DFT results

AlMnPt (P6_3/mmc)
functional: DFT (r2SCAN)
imaginary part of the interband dielectric function averaged over 800–2500 nm: 21.5
spectrally averaged (700–1350 nm) volume-normalised absorption of a small nanosphere in water: 6.7 μm² per μm³
spectrally averaged (400–700 nm) volume-normalised absorption of a small nanosphere in water: 20.7 μm² per μm³